Calculated properties

1. Cu10Zn8InSn (I4/mmm, #139): r²SCAN+D3(BJ) (remark: doubtful: the cell and its end members may not have kept one structure) alloy formation enthalpy from the P4/mmm parent compounds Cu5Zn4In and Cu5Zn4Sn -1.908 meV/atom